First-principles data

formula; space group; system; method; maximum host-atom displacement [Å]
scandium platinum silicide Sc₃Pt₇Si₄; P1̄; neutral scandium-on-platinum antisite (next to 2 Si), 28-atom host supercell; DFT-r2SCAN; 0.202
CaYSe2F; P4/nmm; neutral Se vacancy (next to 1 Y), 30-atom cell; DFT-r2SCAN; 0.598